According to DFT-PBE, the monoclinic GeZrO₄(010) surface [P2₁/m] (3.7 Å thick layer) has an EA of 3.85 eV.